First-principles data

Crystal  Space group  Case  Theory  Remark  Result  experimental value
AgO (silver monoxide)  #131  -  PBE  -  N(E) within ~0.2 eV of E_F 0.440 states/eV per atom; ⟨v_F⟩ 3.570 10⁵ m/s  -
ordered Mg0.5Zn0.5  #12  -  PET-MAD-S 1.6 (machine-learned potential)  -  E_form -0.08 eV/atom  MgZn (phase not stated): formation enthalpy -4 kcal/mol (298 K)
R8 Si  R-3  (11-20) surface, 11.7 Å film, hydrogen-capped  r2SCAN  -  nucleus-to-nucleus film thickness excluding hydrogen atoms 11.51 Å; smallest separation between two non-hydrogen atoms 2.312 Å  -
rock-salt ScSe  Fm-3m  (001) surface, 13.5 Å film  PBE  -  N(E) within ~0.2 eV of E_F 0.588 states/eV per atom  -
ordered AlP0.25As0.5Sb0.25  #6  -  HSE06@PBE  -  calculated widest DOS gap near the Fermi level E_F 1.356 eV; calculated gap between the highest occupied and lowest unoccupied levels 1.356 eV  -
WC-type TaC  P-6m2  (11-20) surface, 7.6 Å film  PBE  doubtful  N(E) within ~0.2 eV of E_F 0.365 states/eV per atom  -
PdIn  #221  (110)-oriented surface, 13.8 Å thick  PBEsol  -  N(E) within ~0.2 eV of E_F 0.417 states/eV per atom  -
Li3Ag2  P4/mmm  (110) surface, 8.9 Å film  PBE+D4  doubtful: it includes the strain energy of another functional's geometry  surface energy per unit area 0.82 J/m2  -
α-Ta2C  P-3m1  neutral H interstitial, 27-atom cell  PBEsol  -  N(E) within ~0.4 eV of E_F 0.271 states/eV per atom  -
AlIn5N6  P31m  (10-10) surface, 10.5 Å film  HSE06@PBE  -  electron affinity χ 4.69 eV  -
InGa5Te6  Cm  neutral Ga vacancy (site 5 of 5), 36-atom cell  PBE+D3(BJ)  -  calculated gap between the highest occupied and lowest unoccupied levels 0.000 eV  -
CdI2-type platinum diselenide  -  free-standing 2D crystal, 1L  PBE  -  calculated direct band gap 1.565 eV  -
TiSi (titanium monosilicide)  #65  (010)-oriented surface, 16.8 Å thick  PBE  -  average distance from each atom to its closest neighbor 2.641 Å; vertical distance between the film's topmost and bottommost nuclei 14.69 Å; shortest interatomic distance d_min 2.640 Å  -
ScCu3In2O6  C2/m  -  SevenNet-0 (machine-learned potential)  -  frequency of the lowest Γ-point optical mode (negative values denote imaginary frequencies) 49.77 cm^-1  -
Ag4BrClI2  I4mm  sheet, 1 layer  PBE+D3(BJ)  doubtful  E_vac − E_VBM 6.35 eV  -
Mg2CdZnO4  Pmm2  B substituting for Zn, 1 in 4  PBEsol+D3(BJ)  doubtful  net magnetic moment of the simulation cell (spin only) 0.342 Bohr magnetons; maximum atom-resolved spin moment 0.042 Bohr magnetons  -
B20 manganese monosilicide  -  (001)-oriented surface, 8.9 Å thick  BLYP  -  N(E) within ~0.2 eV of E_F 0.534 states/eV per atom; spin polarization around the Fermi energy -43.50 %; maximum atom-resolved spin moment 2.849 Bohr magnetons  -
Nb2C  -  (10-10) film, about 11 Å thick  r2SCAN  -  N(E) within ~0.2 eV of E_F 0.565 states/eV per atom  -
GeSb2SeTe3  #160  free-standing 2D crystal, 1L  rev-vdW-DF2  -  electron affinity χ 4.87 eV  -
BiSbS3  #160  free-standing 2D crystal, number of layers: 3  LDA  doubtful  electron affinity χ 5.62 eV  -
HfTiSn2O8  Imm2  -  RPBE  -  effective mass of electrons 0.51 m₀  -
Sb2Te3  R-3m  sheet, 1 layer  r²SCAN+rVV10  doubtful: it includes the strain energy of another functional's geometry  E_form -0.07 eV/atom  -
ThCo2Sn2  P4/nmm  -  PBEsol  -  unit cell dimension a 4.387 Å; c 9.891 Å; volumetric mass density 10.25 g cm⁻³; average distance from each atom to its closest neighbor 2.625 Å; shortest interatomic distance d_min 2.438 Å  -
ordered WS1.75Te0.25  #8  free-standing 2D crystal, 1L  HSE06@PBE  doubtful  electron affinity χ 3.62 eV  -
Ga2PSb  P-4m2  neutral Sb-on-P antisite, 32-atom cell  PBE  -  avg. 1NN radial relaxation around the defect (+ outward, − inward) 0.216 Å; largest atomic shift in the host crystal 0.217 Å  -
ordered YSc0.5Ga0.5N2  #160  (11-20)-oriented surface, 6.6 Å thick  PET-OMAD-S (machine-learned potential)  -  surface energy per unit area 1.84 J/m2  -
Hf3SeS5  -  free-standing 2D crystal  LDA  doubtful  electron affinity χ 6.05 eV  -
alpha-cristobalite germanium oxide  -  (100)-oriented surface, 5.0 Å thick  PBE  -  electron affinity χ 5.02 eV  -
HfZr3Ti2N6  #8  neutral Ti_Zr (site 1 of 3), 36-atom simulation cell  PBEsol  -  avg. 1NN radial relaxation around the defect (+ outward, − inward) -0.049 Å; largest atomic shift in the host crystal 0.052 Å  -
InGa4AlN6  #8  neutral O_i, 36-atom simulation cell  HSE06@PBE  -  calculated widest DOS gap near the Fermi level E_F 2.603 eV; calculated gap between the highest occupied and lowest unoccupied levels 2.603 eV  -
Zr2N  P42/mnm  (001) surface, 6.6 Å film  PBEsol  -  average distance from each atom to its closest neighbor 2.133 Å; vertical distance between the film's topmost and bottommost nuclei 4.693 Å; shortest interatomic distance d_min 2.039 Å  -
SnPbSi3CGe4  Cm  (010) surface, 5.8 Å film  PBE  -  N(E) within ~0.2 eV of E_F 0.422 states/eV per atom  -